Computed values

## fluorinated α-Al2O3(0001) with 15.3 F/nm², ligand transfer F* + Ga(CH3)3 → CH3* + GaF(CH3)2, which hands CH3 to a top Al atom (originally bonded to 3 O and 3 F), lateral cell area of 1.37 nm²
r2SCAN+rVV10 results
net Bader charge on the reacting Al atom at the saddle point: 2.60 e
net Bader charge on the reacting F atom at the saddle point: -0.91 e
net Bader charge on the reacting Ga atom at the saddle point: 1.38 e
net Bader charge on the reacting C atom at the saddle point: -0.74 e